{"formula": "MFM capacitor at V = 0 (film: Pca21 Hf₀.₅Zr₀.₅O₂ (001), both electrodes: TiN (111) with Ti termination)", "case": "8 cation planes thick, ordered alloy, rock-salt TiN strained to fit the film, abrupt single-domain model, polarization counted from cubic fluorite, with 1/2 O removed and 1/2 N added for each outermost cation at its top interface, polarized away from the top interface", "xc": "r2SCAN+rVV10", "remark": "not checked against measurements; the film became distorted at an interface", "out-of-plane polarization in the film's middle as a share of the bulk's [%]": 87}
{"formula": "short-circuited capacitor of tetragonal P4mm KNbO₃(001) with Ir-terminated IrAl(001) electrodes", "case": "16 cation planes thick, NbO₂ bottom and KO top terminations, IrAl electrodes in the CsCl structure coherently strained to the film, atomically sharp monodomain model, upward polarization (toward the top interface)", "xc": "r2SCAN+rVV10", "remark": "not checked against measurements; the electrode is strained by up to 6.1%; carriers spilled into the film in r2SCAN+rVV10, so barriers and fields reflect a pinned band edge, not the interface", "out-of-plane polarization in the film's middle as a share of the bulk's [%]": 88}
{"formula": "ferroelectric t-PbTiO₃(001) (P4mm) between (001)-oriented iron plates with no voltage across them", "case": "thickness 17 cation planes, terminated by PbO, body-centered cubic iron strained to match the ferroelectric, abrupt junctions, single-domain state", "xc": "r2SCAN+rVV10", "remark": "not checked against measurements; carriers spilled into the film in r2SCAN+rVV10, so barriers and fields reflect a pinned band edge, not the interface", "out-of-plane polarization in the film's middle as a share of the bulk's [%]": 90}